crystal & case & functional & remark & ΔG°(25 °C) [kJ/mol] \\
\hline
aqueous conversion of [SiO(C3H4O3)(OH)2]²⁻ (tetrahedral, singlet, ligand bound by 1 alcohol O) to [Si(C3H4O3)(OH)4]²⁻ (trigonal bipyramidal, singlet, ligand bound by 1 alcohol O) & balanced by liquid water; ligand, in any protonation state: L-lactate & ωB97M-V/SMD//B3LYP-D4 with 12 explicit outer waters and a learned potential's vibrations & not checked against measurements; unsure by about 10 kJ/mol & 27.0 \\